| Formula | Space group | Case | Theory | r2SCAN-calculated energy of nondissociative adsorption of NH3 [eV] |
|---|---|---|---|---|
| stannite Cu2CdGeTe4 | - | (102) surface plane | DFT (r2SCAN) | -1.13 |
| Cu14ZnIn | P4/mmm | (001) surface plane | DFT (r2SCAN) | -0.53 |
| Sc3SiTe2 | C2/m | (131) surface plane | DFT (r2SCAN) | -1.12 |
| Mn3GaC | Pm-3m | (100) surface plane | DFT (r2SCAN) | -1.17 |
| Mn3Ga4 | C2/m | (11-2) surface plane | DFT (r2SCAN) | -0.98 |
| Y5NiS4 | C2/m | (101) surface | DFT (r2SCAN) | -0.97 |
| Sc2Ta2C3 | R-3m | (0001) surface plane | DFT (r2SCAN) | -1.00 |
| CaAg6Ga2 | P4/mmm | (112) surface | DFT (r2SCAN) | -0.92 |
| Ba2NiSn6 | P-3m1 | (10-10) surface plane | DFT (r2SCAN) | -0.62 |